Computed values

HSE06 predicts that the (0001) surface of TlErS2 (R-3m) (ending in half a plane of Tl over S, from the bulk band edges) (remark: 4f levels left out) has a conduction band minimum below the vacuum level of 2.18 eV.
HSE06 gives the (11-1) facet of AlCuSeS (#9) (top layer Se, then Al, Se and Al, from the bulk band edges) a conduction band minimum below the vacuum level of 3.52 eV.
r2SCAN gives the (0001) surface of ScPtSn (P-62c) (ending in Sc3Pt over Pt) an electron work function of 3.13 eV.
r²SCAN+rVV10 with HSE06 band edges gives the point defect V_Cu in AlCdCuTe3 (#8) a transition level ε(0/-1) measured from the VBM of 0.04 eV and a transition level ε(0/-1) measured down from the CBM of 1.47 eV.
r²SCAN with HSE06 band edges gives the point defect V_S in AlCuGeS4 (#82) (in the growth that favours it most) a midgap formation energy of 1.86 eV.
r2SCAN predicts that the (001) facet of Al2Pt2Ca (#139) (top layer a half layer of Ca, then Pt) has a surface energy per unit area of 1.33 J/m2.
r2SCAN predicts that the (10-11) surface of PrPt4B (P6/mmm) (ending in half a plane of Pr over B) has an electron work function of 4.23 eV.
r2SCAN gives the (0001) surface of CaMn2P2 (P-3m1) (ending in half a plane of Ca over P) (remark: The ionisation energy lies outside the usual range, so it may be wrong) a sphere-integrated magnetisation of the outermost manganese atoms of 3.82 Bohr magnetons.
r²SCAN+rVV10 predicts that the (101) facet of Nd2Te3 (neodymium(III) telluride) (#62) (top layer Te, then Te and NdTe) has a surface energy per unit area of 0.68 J/m2.
r²SCAN with HSE06 band edges gives In on Cd's site in brannerite-type CdV2O6 (C2/m) (remark: further charges may be stable) an E_ZPL (hole capture, initial charge 0) of 2.92 eV, a reorganisation energy λ for hole capture by a centre of charge 0 of 0.28 eV, an emission peak energy for radiative hole capture in charge state 0 of 2.64 eV and a full width at half maximum of the emission band at 300 K for hole capture at charge 0 of 0.28 eV.
HSE06 gives the (Ga_Al + Sc_Al) complex in wurtzite aluminum nitride a magnetic moment (q = 0) of 0 Bohr magnetons.
r2SCAN predicts that the (010) facet of thortveitite-type calcium pyroarsenate (#12) (top layer Ca, then 2 O) has a computed surface electronic gap of 4.21 eV.
r2SCAN predicts that Bi6ZnO15P2 (#5) has a NN P–O separation of 1.52 angstrom, a NN Zn–O separation of 1.87 angstrom and a NN Bi–O separation of 2.12 angstrom.
HSE06 gives the (B_Si + O_i) complex in 4H-silicon carbide (remark: B_Si–O_i(+1) can rearrange into a lower defect; B_Si–O_i can rearrange into a lower defect) a binding energy of the complex for B_Si^{0} + O_i^{+1} ⇌ (B_Si-O_i)^{+1} (positive if bound) of 2.27 eV.
r2SCAN predicts that the (10-14) facet of Al2CaAs2O7 (#155) (top layer O, then Al, O and O) has a shift of the outer O atoms toward the vacuum, relative to the slab midplane of -0.05 angstrom.
r²SCAN+rVV10 gives the (001) facet of C13H14Cl2N2Zn (#11) (top layer 2 H, then 2 H and H2Cl) a surface energy per unit area of 0.14 J/m2.